{"formula": "ordered Sn₀.₅Si₀.₅O₂", "sg": "Cmmm, orthorhombic", "case": "biaxially strained by -1.6% in the (100) plane", "xc": "CHGNet 0.3.0+D3(BJ) (machine-learned potential)", "average volume per atom [Å³/atom]": 10}